Computed values

1. Ge3 Mo1 P5 (space group P21/m, monoclinic): r2SCAN+rVV10 formation enthalpy -0.11 eV atom⁻¹
2. BiNbO4 (space group Cc): r2SCAN formation enthalpy -2.19 eV atom⁻¹
3. Ni1 Pd5 (space group P-6m2, hexagonal): r2SCAN formation enthalpy 0.02 eV atom⁻¹
4. Bi2 Cs3 Cu1 S5 (space group P2/c, monoclinic): r2SCANh formation enthalpy -0.87 eV atom⁻¹
5. Bi2 Ir3 Ta3 (space group Cm, monoclinic): r2SCAN+rVV10 formation enthalpy -0.44 eV atom⁻¹
6. La3Ni2IrO9 (space group C2/c): r2SCAN+U formation enthalpy -2.49 eV atom⁻¹
7. Sb4 Zr5 (space group P63/mcm, hexagonal): PBEsol formation enthalpy -0.77 eV atom⁻¹
8. Ca1 Mo3 P1 (space group P-3m1, trigonal): r2SCAN formation enthalpy -0.44 eV atom⁻¹